We ran r2SCAN on a (101) slab of PdPt2F9 in C2 (top layer PtF2, then F) and found that its mean tensile surface stress (τ_11 + τ_22)/2 is 0.1 N/m.